Simulation summary

formula	symmetry	case	functional	remark	result
C9H4BrN3S2	P21/c	-	r2SCAN+rVV10	-	calculated lowest direct band-gap energy E_dir 1.948 eV
Ni7W6	R-3m	(0001) in-plane biaxial strain of +0.5%	PET-OMat-S (machine-learned potential)	-	elastic strain energy 0.943 meV atom⁻¹; average of the two in-plane principal stresses (tension taken as positive) 2.309 GPa
HfO6Sr2Ti	P4/mmm	at 5 GPa	LDA	-	volume per atom 12.2 A^3/atom
AlCd3In2	Cmmm	(001) in-plane biaxial strain of -3.6%	HSE06	-	calculated VBM–CBM gap 0.00 eV
CoFe3NiPt5	Pm	-	TM	doubtful: it includes the strain energy of another functional's geometry	enthalpy of formation -0.19 eV per atom
BiInZr4	Cmmm	+3% biaxial strain parallel to (100), zero out-of-plane strain	PBEsol	-	D(E) averaged from about 0.2 eV below to about 0.2 eV above E_F 0.803 states/eV per atom; elastic strain energy 27.60 meV atom⁻¹; average of the two in-plane principal stresses (tension taken as positive) 6.195 GPa
carbon dioxide	Pnma	at 1 GPa	HSE06+D3	doubtful: two programs disagree under rVV10	cell length a 8.881 angstrom; volume change -9.741 %
AlCu2Sr2	R-3m	-	PBEsol	without LO-TO splitting	highest Γ-point phonon frequency 328 1/cm
Sc2Se2Te	R3m	-	optPBE-vdW	-	m_e* 0.54 m0
Pd6Ta7	R-3m	in the Ta7Ni6 lattice	EAM (force field)	-	single-crystal elastic constant C11 495.2 GPa; single-crystal elastic constant C12 342.2 GPa; single-crystal elastic constant C13 329.5 GPa; single-crystal elastic constant C33 587.8 GPa; single-crystal elastic constant C44 -1.57 GPa
FeNiPdPt	P2/m	-	HISS	-	volume per atom 14.2 A^3/atom
orthorhombic CoMnSi	Pnma	+3% biaxial strain parallel to (001), zero out-of-plane strain	PBEsol	-	net magnetization 1.17 Bohr magnetons per atom
CdMn2Rh3	P4/mmm	-	PBEsol	-	reflectivity R(λ = 589 nm) 59.10 %; optical constant n at 589 nm 3.229; imaginary refractive index (589 nm) 3.701; optical constant n at 193 nm 1.087; imaginary refractive index (193 nm) 1.834
P3Ta2	C2/m	in the W2P3 lattice	HSE06	-	D(E) averaged from about 0.2 eV below to about 0.2 eV above E_F 0.325 states/eV per atom
Ge4Pt2Ta3Zr	Cm	under uniaxial strain of +1% in the [001] direction	r2SCAN	-	D(E) averaged from about 0.2 eV below to about 0.2 eV above E_F 0.341 states/eV per atom; elastic strain energy 0.599 meV atom⁻¹; uniaxial tensile stress (negative in compression) 1.283 GPa
Mn2Zr2CGe2	I4/mmm	-	r2SCAN	doubtful	volume per atom 15.6 A^3/atom